Simulation summary

* amorphous InGaZnO4 (a-InGaZnO4), Zn atom (bonded to 4 O at 1.94 to 2.00 Å), defect-free, quenched sample 8: DFT (r2SCAN) (remark: such values missed their lab check; a learned potential made the glass) C_Q (e²qQ/h) of ⁶⁷Zn 16.9 MHz, asymmetry ηQ of the quadrupole coupling tensor 0.85
* m-ZrO2, Re replacing Zr, net spin 3 μB at charge 0 and 2 μB at charge -1: HISS ΔQ in the one-dimensional configuration coordinate diagram (0/-1) 1.29 amu^½ Å, maximum displacement of any atom between the q = 0 and q = -1 geometries 0.14 angstrom
* CaF2 (Fm-3m, #225), Cu replacing Ca: DD-RSH-CAM (remark: this charge state isn't settled) nearest-neighbour Cu–F distance, charge state +3 1.83 angstrom, off-centre displacement of the Cu atom at charge +3 0.47 angstrom, nearest-neighbour Cu–F distance, charge state +2 1.84 angstrom, off-centre displacement of the Cu atom at charge +2 0.54 angstrom, nearest-neighbour Cu–F distance, charge state +1 1.87 angstrom, off-centre displacement of the Cu atom at charge +1 0.00 angstrom
* wurtzite-structure AlN containing 16.7 at.% magnesium and 8.33 at.% tantalum relative to total cations, (0001) film at +2% biaxial strain, one quasi-random Al36Mg8Ta4N48 cell, single domain: DFT (r2SCAN) (remark: not checked against measurements) C11 310 GPa, C12 109 GPa, C13 108 GPa, C33 228 GPa, C44 113 GPa
* monoclinic HfO2(010) between TiN(001) electrodes with 7.5 more O per nm², model's 8 Ti atoms bonded to five N and two O in the electrode in a stack: PBEsol on r²SCAN geometries (remark: atoms' shifts narrowly missed their lab check; one small model of the interface) mean initial-state Ti 2p BE shift vs. the mean BE inside the electrode 0.81 eV, minimum initial-state Ti 2p core-level shift relative to the mean line inside the electrode 0.49 eV, maximum initial-state contribution to the Ti 2p binding-energy shift, measured from the mean line inside the electrode 1.19 eV
* P-4m2 Si3Ge containing P_Si substitutional defects at 7.5×10²⁰ cm⁻³ (2.08% of all Si sites), ordered alloy, periodic array of neutral dopants, site beside 4 Si, at the undoped r2SCAN lattice, site symmetry -42m, no spin-orbit coupling: DFT (r2SCAN) (remark: not checked against measurements; another form is close in energy, and other methods may prefer it) band velocity at the Fermi surface normalized to the undoped band's (corrected for the dopant array's band folding) 0.97, unfolded spectral weight at the Fermi level 96 %, relative P weight in the band's Fermi-surface states 4.6 %, projection of the pristine host band onto the atom the dopant replaces, at the Fermi surface 1.6 %
* F-covered NiAl(110) surface with Al/Ni termination (atomic F adlayer), 0.94 nm² cell: optB88-vdW//rev-vdW-DF2 (remark: not checked against measurements; lies above a mixture of thinner and denser layers in rev-vdW-DF2) mean reaction energy per adsorbate for forming the adlayer from F2(g), at 4.3 nm⁻² -3.89 eV, mean reaction energy per adsorbate for forming the adlayer from F2(g), at 6.4 nm⁻² -3.84 eV, mean reaction energy per adsorbate for forming the adlayer from F2(g), at 8.5 nm⁻² -3.85 eV, mean reaction energy per adsorbate for forming the adlayer from F2(g), at 10.7 nm⁻² -3.86 eV
* reaction of the NH2O⁻ anion with Si(OSiH3)(OH)2–OSiH3 (model compound for SiO2) that cleaves the Si–O linkage in water, 3 further explicit waters, etchant at 1 mol/L, associative path: ωB97M-V/SMD//B3LYP-D4 (remark: this method missed its lab check) relative electronic energy of the pre-reactive complex (separated reactants set to zero) -102.9 kJ/mol, TS1 electronic energy relative to the free reactants (Si-O bond forms) -53.5 kJ/mol, ΔEel(separated reactants → intermediate adduct) -88.3 kJ/mol, electronic energy of TS2 (Si-O bond cleavage) relative to the separated reactants -46.2 kJ/mol, Eel(product complex) − Eel(separated reactants) -82.7 kJ/mol
* perovskite-phase BaTiO3, (110) film clamped to the lattice of SrRuO3, space group Amm2: DFT (LDA) (remark: not checked against measurements) strain energy relative to the unstrained cell 59.9 meV per formula unit, mean in-plane stress σ∥ (tension positive) -8.2 GPa, applied biaxial strain (positive for tension) -2.12 %
* a-SiO2 (4.1 OH/nm²), band of the O-H stretch of hydrogen-bonded OH bonded to Si (the 2nd highest in wavenumber of 3 such; one mode per cell) at the reacting site before the step O-H* + O-SiMe2(NMe2)* → (O)2SiMe2* + HNMe2 (earlier: SiMe2(NMe2)2 binds at O-H and loses NMe2 as HNMe2), 1.5 nm² cell: rev-vdW-DF2 (remark: not checked against measurements; one small patch, and a learned potential made the glass) infrared band strength per cell for out-of-plane polarisation 0.6 km/mol
* third transition state in the aqueous cleavage of the Si-O bond of Si(OH)F2-OSiH3 (a cluster model of SiO2) by F⁻, 2 further explicit waters, etchant at 1 mol/L, associative path; at this point: Si-O breaks and 2 H transfers: B3LYP-D4/C-PCM Si–O(leaving group) distance 1.875 angstrom, magnitude of the unstable-mode frequency 781 cm^-1
* an O vacancy near the interface of amorphous Al2O3 on amorphous InGaZnO4, 2.5 Å into the amorphous InGaZnO4 from interface 2: DFT (r2SCAN) (remark: one site in one model; the glass itself may hold the carrier; a nearby site is lower; a lower state of another sort isn't counted; a lower structure may be missing; the same calculation in HSE06 missed its lab check) +2/0 trap level above the valence band edge of amorphous InGaZnO4 1.40 eV